DFT results

crystal & space group & method & electronic mean free path ℓ at T = 300 K [nm] \\
\hline
CaNbN₂ & R-3m & phonons alone in PBEsol, at 300 K & 1.8 \\